First-principles data

## amorphous La46Hf36Si18 oxide
r2SCAN+rVV10 results
remark: a learned potential made the glass
phonon heat capacity Cv(500 K) in the harmonic approximation: 0.382 J g⁻¹ K⁻¹
phonon heat capacity Cv(600 K) in the harmonic approximation: 0.394 J g⁻¹ K⁻¹

## a-In40O60, interstitial hydrogen atom (H_i), avg. over sites, EF = 0 at the VBM, H2 molecule reference
DFT-r2SCAN results
remark: the same calculation in HSE06 failed its lab check; a learned potential made the glass
ΔEf (charge state +1): -2.55 eV